ordered AlSb₀.₁₂₅As₀.₈₇₅ in F-43m, interstitial tantalum, an ordered alloy by DD-RSH-CAM (remark: a lower state may be missing; this method missed its lab check) → highest stable charge 2 e, lowest stable charge 0.00 e
monoclinic As₂Se₃, silver substitutional on arsenic, on the 4e site with 3 Se neighbours at a mean 2.42 Å by HSE06 hybrid DFT (remark: a further charge may be stable) → highest stable charge 2 e, lowest stable charge -2 e
InAlP2 in P-4m2, Si on P's site by r²SCAN with HSE06 band edges (remark: a charge may not be stable; this method missed its lab check) → highest stable charge 1 e
rock-salt PbSe in Fm-3m, Y on Pb's site by r²SCAN+rVV10 with HSE06 band edges (remark: a further charge may be stable; this method missed its lab check) → highest stable charge 1 e, lowest stable charge 0.00 e
ordered Ga₀.₇₅Al₀.₂₅P in P-43m, interstitial carbon, an ordered alloy by DD-RSH-CAM (remark: a lower state may be missing; this method missed its lab check) → highest stable charge 2 e, lowest stable charge -1 e
bixbyite La₂O₃, interstitial tungsten by HSE06 hybrid DFT (remark: a lower state may be missing; a further charge may be stable; this method missed its lab check) → highest stable charge 6 e, lowest stable charge 0.00 e
GaAl3P4 in P-43m, Na on Al's site, an ordered alloy by DD-RSH-CAM (remark: a charge may not be stable) → highest stable charge 3 e
luzonite Ga3AlAs4 in P-43m, vanadium (V, which isn't a vacancy) on Ga's site, an ordered alloy by r²SCAN with HSE06 band edges (remark: this method missed its lab check) → highest stable charge 0.00 e, lowest stable charge -1 e
Bi3SbTe6 in R-3m, interstitial Mg, an ordered alloy by r²SCAN+rVV10 with HSE06 band edges (remark: a further charge may be stable; a lower state may be missing; this method missed its lab check) → highest stable charge 2 e, lowest stable charge 0.00 e
rhombohedral Sb₂Te₃, cobalt substitutional on antimony by HSE06 hybrid DFT (remark: a further charge may be stable; this method missed its lab check) → highest stable charge 0.00 e
ordered AlSb₀.₇₅As₀.₂₅ in P-43m, interstitial silver, an ordered alloy by DD-RSH-CAM (remark: a lower state may be missing; this method missed its lab check) → highest stable charge 1 e, lowest stable charge 0.00 e
BiSbTe₃ in P2/m, nitrogen substitutional on tellurium, an ordered alloy, on the 2n site with 1 Sb + 2 Bi neighbours at a mean 3.04 Å by HSE06 hybrid DFT (remark: this method missed its lab check) → highest stable charge 0.00 e, lowest stable charge -1 e
ordered Mg₀.₅Zn₀.₅O in Pmc2₁, boron substitutional on oxygen, an ordered alloy, on the 2a site with 2 Mg + 2 Zn neighbours at a mean 1.98 Å by DD-RSH-CAM (remark: a further charge may be stable) → highest stable charge 5 e, lowest stable charge -1 e
MgAl₂O₄ spinel, palladium substitutional on aluminum by DD-RSH-CAM → highest stable charge 1 e, lowest stable charge -3 e
ordered Ga₀.₅Al₀.₅Sb in P-4m2, nitrogen substitutional on antimony, an ordered alloy by HSE06 hybrid DFT (remark: a charge may not be stable; a further charge may be stable) → highest stable charge 0.00 e, lowest stable charge -2 e
ordered Ga₀.₈₇₅Al₀.₁₂₅As in F-43m, silicon substitutional on arsenic, an ordered alloy, on the 16e site with 4 Ga neighbours at a mean 2.46 Å by HSE06 hybrid DFT (remark: not checked against measurements) → highest stable charge 0.00 e, lowest stable charge -1 e